Simulation summary

Crystal  Symmetry  Case  Theory  Remark  Electron band mass [m_e]
Au2AlBSe4  I-4  in the Ag2AlBSe4 lattice  r2SCAN  -  0.09
AgAuAl2O4  C2  -  MGGAC  -  0.70
Be4MgTe5  I-4m2  -  WC  doubtful  0.36
Sb2Si3S9  P6_3/m  ε_biax = +2% in the (0001) plane, all other strains zero  rev-vdW-DF2  -  0.81